high-temperature GeS2, sulfur vacancy, at (0.33, 0.03, 0.8) on a 4e lattice site; r2SCAN+rVV10 with HSE06 band edges; 300 K emission peak width (FWHM) for capture of a VBM hole by the -1 charge state 0.47 eV
AlMgYSe4 [Imma], calcium-for-yttrium substitution; r2SCAN+rVV10 with HSE06 band edges (remark: further charges may be stable); number of singly occupied orbitals in the 0 charge state 1; number of singly occupied orbitals in the -1 charge state 0.00
Y2SrSi3O10 [P-1], magnesium-for-yttrium substitution, crystallographic site 2i, (x, y, z) = (0.34, 0.24, 0.69); r2SCAN with HSE06 band edges (remark: further charges may be stable); PL FWHM (300 K, electron capture, initial charge 0) 0.79 eV
diamond-cubic Ge, platinum hopping between interstitial positions, neutral charge state; RPA+ on HSE06's orbitals (remark: The program warned of gap_may_close); migration energy for three-dimensional diffusion 0.46 eV
4H-SiC, nitrogen interstitial adjacent to a nitrogen interstitial; r2SCAN (remark: N_i can rearrange into a lower defect); binding energy of the complex for N_i^{×} + N_i^{×} → (N_i–N_i)^{×} (positive = bound) 2.13 eV; binding energy of the complex for N_i′ + N_i′ → (N_i–N_i)′′ (positive = bound) 0.94 eV
Mg3SeS2 [Immm], aluminum-for-magnesium substitution, crystallographic site 4i, (x, y, z) = (0, 0, 0.33); r2SCAN with HSE06 band edges (remark: further charges may be stable); number of singly occupied orbitals in the +1 charge state 0.00; number of singly occupied orbitals in the 0 charge state 1
Nb2CS MAX phase [P63/mmc], Co at infinite dilution; r2SCAN (remark: it replaces C); heat of solution ΔH_sol at the solubility limit 0.56 eV; misfit volume ΔV 6.4 Å³ per solute atom
β-Ga2O3 [C2/m], vacancy of Ga next to a vacancy of O; HSE06 (remark: a lower state of v_Ga–v_O(+2) may be missing; v_Ga–v_O can rearrange into a lower defect); net spin moment at charge +2 1 μ_B